Computed values

HfZr2Cu (space group P4/mmm), +1.6% biaxial strain in the (001) plane by PBEsol => calculated E_gap 0.0 eV
Ba2AuAl7 (space group P-4m2) by HSE06 => calculated E_gap 0.0 eV
Ge₃O₄ (space group P2₁/c) by vdW-DF3-opt1 => calculated E_gap 2.5 eV
SrCuO₂ (space group Cmmm) by PBEsol+DMFT => calculated E_gap 0.0 eV; vs lab value: SrCuO2 (phase not stated): optical gap = 1.8 eV (charge-transfer gap)
ScCu₄Cd (space group F4̄3m), +1.2% biaxial strain parallel to (110) by HSE06 => calculated E_gap 0.0 eV
Sr2AlO3H (space group I4mm), -3% biaxial strain in the (110) plane by HSE06 => calculated E_gap 5.3 eV
ordered BaHf₀.₅Zr₀.₅P₂ (space group P2/m) by PBEsol+U => calculated E_gap 0.0 eV
NbCoSi₂ (space group P4/nmm) by r2SCAN => calculated E_gap 0.0 eV